r2SCAN+rVV10 gives C2/m β-Ga2O3 as a free-standing (010) film of 10 cation layers (indexed on a 12.2 × 3.0 × 5.8 Å cell, with 3 HCl taken up on each face per 69 Å² cell) (remark: not checked against measurements; sensitive to the arrangement of H) an effective coordination number in cation layer 7, counted from the surface with the higher vacuum level of 4.9, an effective coordination number in cation layer 8, counted from the surface with the higher vacuum level of 4.9, an effective coordination number in cation layer 9, counted from the surface with the higher vacuum level of 4.8 and an effective coordination number in cation layer 10, counted from the surface with the higher vacuum level of 4.2.

LAK on r2SCAN geometries gives an O atom (bonded to 2 Ga and 1 Zn; 3.64 Å from the defect) at interstitial H (charge +1; as a hydroxyl; nearest metals Ga at 2.4 Å, Ga at 2.4 Å, Zn at 2.4 Å, Ga at 2.7 Å and Zn at 2.8 Å) in amorphous mixed oxide of indium, gallium and zinc in the atomic proportions 1:2:1 (remark: such values missed their lab check; a learned potential made the glass) a ¹⁷O NMR quadrupolar coupling parameter C_Q of 5.61 MHz.

RPBE on rescaled rev-vdW-DF2 geometries predicts that Si in place of one Ti atom 0.6 Å below the Si/Ti-terminated C54-TiSi2(131) surface (axes a < b < c) (remark: the same calculation in rev-vdW-DF2 missed its lab check on pure metals; metastable, as a structure with a displaced host atom lies lower) has a Si_Ti defect formation energy with chemical potentials from solid Si and solid Ti of 2.64 eV and a segregation energy E_seg with respect to the same type of site at a depth of 4.6 Å (negative if this site is favoured) of -1.07 eV.

scalar-relativistic PBE0 predicts that an isolated system of one neutral helium atom and one neutral gold atom (lowest electronic state found, relative to the separate atoms) (remark: not checked against measurements) has a pair potential V(r) at r = 2.4 Å of 0.159 eV, a pair potential V(r) at r = 2.6 Å of 0.085 eV and a pair potential V(r) at r = 2.8 Å of 0.043 eV.